Simulation summary

- orthorhombic SrCu6Sn6 (space group Immm, No. 71): r2SCAN width of hyperbolic range 0.00 eV, mean interband ε2 from 800 to 2500 nm 63
- rhombohedral LaGaTe2 (space group R-3m, No. 166): HSE06 calculated band gap 0.71 eV
- tetragonal Ca6VO8 (space group I4/mmm, No. 139): r2SCAN+U electrons per atom (filled shells, V 3d) 2.9, band centre from the valence band top (filled shells, V 3d) -3.51 eV, electrons per atom (filled shells, O 2p) 5.3, band centre from the valence band top (filled shells, O 2p) -3.14 eV
- rhombohedral PbZnIn2Br6 (space group R-3, No. 148): r2SCAN+rVV10 volume 31.9 Å³ per atom
- tetragonal BiOCl (space group P4/nmm): r2SCAN+rVV10 field gradient Vzz (Bi) -14.3 ×10²¹ V/m², field gradient's asymmetry (Bi) 0.00, quadrupole coupling size (Bi) 146 MHz, highest NQR line (Bi) 24.3 MHz, field gradient Vzz (O) -0.37 ×10²¹ V/m², field gradient's asymmetry (O) 0.00
- trigonal LiAgNpCl6 (space group P-31c, No. 163): r2SCAN+rVV10 hole mass (in the ab plane) 7.1 m_e, hole mass (along c) 30 m_e
- monoclinic (H3O)2UF6 (space group C2/m, No. 12): r2SCAN+rVV10 volume 11.2 Å³ per atom
- orthorhombic Y2CuAl (space group Amm2, No. 38): r2SCAN plasma frequency 3.23 eV, rms Fermi velocity 3.23 ×10⁵ m/s, resistivity times mean free path 16.8 ×10⁻¹⁶ Ω m², lowest plasma frequency 2.44 eV, highest plasma frequency 4.22 eV, resistivity times mean free path along best axis 10.9 ×10⁻¹⁶ Ω m²
- Sc2Fe3Ru (space group P63/mmc): r2SCAN interband ε2 (0.5 eV) 63, interband ε2 (0.75 eV) 58, interband ε2 (1 eV) 45, interband ε2 (1.25 eV) 39, interband ε2 (1.5 eV) 36, interband ε2 (2 eV) 20
- rhombohedral Y4Ir2Ga (space group R-3m, No. 166): r2SCAN electrons per atom (filled shells, Y 4d) 2.0, band centre from the Fermi level (filled shells, Y 4d) -2.23 eV, electrons per atom (filled shells, Ir 5d) 8.1, band centre from the Fermi level (filled shells, Ir 5d) -2.56 eV, electrons per atom (filled shells, Ga 4s) 1.2, band centre from the Fermi level (filled shells, Ga 4s) -6.35 eV
- monoclinic SrBi2 (space group P21/m, No. 11): r2SCAN+rVV10 wavelength (dip in reflectance) 500 nm, reflectance (dip in reflectance) 53 %
- orthorhombic Sr3Sb2O (space group Cmcm, No. 63): r2SCAN+rVV10 field gradient Vzz (O) -1.02 ×10²¹ V/m², field gradient's asymmetry (O) 0.95, quadrupole coupling size (O) 0.630 MHz, highest NQR line (O) 0.168 MHz
- trigonal MgPd2ZnAl2 (space group P-3m1, No. 164): r2SCAN states at the Fermi level 0.21 per eV per atom
- orthorhombic Au2ZnAl6 (space group Immm, No. 71): r2SCAN wavelength (dip in reflectance) 660 nm, reflectance (dip in reflectance) 30 %
- hexagonal SrPd (space group P63/mmc, No. 194): r2SCAN field gradient Vzz (Sr) 5.63 ×10²¹ V/m², field gradient's asymmetry (Sr) 0.00, quadrupole coupling size (Sr) 41.5 MHz, highest NQR line (Sr) 6.92 MHz, field gradient Vzz (Pd) -13.5 ×10²¹ V/m², field gradient's asymmetry (Pd) 0.00
- C16H12N2O (space group P1): r2SCAN+rVV10 nearest neighbours (C–H) 1.08 Å, nearest neighbours (C–N) 1.16 Å, nearest neighbours (C–O) 1.35 Å, nearest neighbours (C–C) 1.38 Å